crystal  space group  system  theory  remark  formation energy from the elements [eV/atom]
Al₂B₄N₅P  P3m1  -  rev-vdW-DF2  -  -0.63
Sr₂CdSb₂  Cmc2₁  -  PBEsol  -  -0.85
CdSn2As2  R-3m  -  PET-MAD-S 1.6 (machine-learned potential)  -  -0.08
Cu6Pd2Sn3Sb  Pmm2  -  MACE-MPA-0 (machine-learned potential)  -  -0.02
SnGe₄Pb  P3m1  -  r2SCAN  -  0.14
MoPt₃  Pmmm  -  PBEsol  -  -0.28
LaY₅As₆  C2/m  -  PBEsol  -  -1.57
Ga₃AlBN₅  R3m  -  r²SCAN+SOC  -  -0.74
CaNbVO6  P-1  P-1 order with 67% unlike pairs  LDA  doubtful: it includes the strain energy of another functional's geometry  -3.04
SrCuSF  P4/nmm  -  PBEsol  -  -2.13
Hg₄PbSe₂Te₃  R3m  -  r2SCAN  -  -0.23
SrAu4Bi4  I4/m  -  PET-OMat-S (machine-learned potential)  -  -0.25